With RPBE on r2SCAN geometries, we obtain for Pd at an Ti site in a-Ti$_{47}$N$_{33}$O$_{20}$ (averaged over sites) (remark: not checked against measurements; a learned potential made the glass; only 2 sites gave a value; sites were chosen for an easy hop of the host's atom) a binding energy to a neighbouring Ti vacancy (positive if they attract) of -0.47 eV and an activation energy of the vacancy hop relative to Ti's own (barrier difference less binding) of -0.15 eV.